r2SCAN meta-GGA gives RbKS5 (space group Cm) (at 4.5 GPa) a lowest optical phonon at the zone centre (negative if imaginary) of 61.28 cm⁻¹, a mean electronic relative permittivity of 4.535 and a long-wavelength refractive index (mean over directions) of 2.129. PET-OMat-S (machine-learned potential) predicts that hexagonal Y₂Zn₂Te (space group P6̄m2, #187) has a lowest optical phonon at the zone centre (negative if imaginary) of 94.30 cm⁻¹.